DFT results

| crystal | space group | method | result |
|---|---|---|---|
| cubic BePt | No. 221 | r2SCAN meta-GGA | ΔHf -0.77 eV/atom |
| heterosite iron phosphate | - | r²SCAN+U | net magnetic moment μ 0.00 μB/atom |